First-principles data

r²SCAN ΔSCF run on zinc-blende cadmium telluride, Ru-on-Cd substitution (Ru_{Cd}), charge +2, atom: Te with 1 Ru at 2.55 Å and 3 Cd at 2.98 Å, 2.6 Å from the defect (remark: such values missed their lab check, which had only other elements) finished: Te 3d initial-state CLS vs. defect-free bulk = 1.15 eV